DFT results

| Compound | Symmetry | Case | Functional | Remark | Result |
|---|---|---|---|---|---|
| GeS4Se4Sn3 | - | sheet | GGA-PBE | doubtful: it includes the strain energy of another functional's geometry | ΔH_f -0.27 eV atom⁻¹ |
| Ni3Sn4 | C2/m | (001) surface plane, 9.9 Å thick film | DFT-LDA | - | specific surface energy 1.16 J m-2 |